| formula | space group | system | method | ⟨d_NN⟩ [angstrom] | slab thickness d between the centres of the outermost atoms [angstrom] | shortest interatomic distance [angstrom] |
|---|---|---|---|---|---|---|
| RbKSe5 | Cm, monoclinic | (010) face, 8.4 Å thick layer | hybrid DFT (HSE06) | 2.648 | 7.783 | 2.329 |
| Ga5PAs3Sb | Cm, monoclinic | (010) face, 8.1 Å thick layer | hybrid DFT (HSE06) | 2.424 | 6.969 | 2.331 |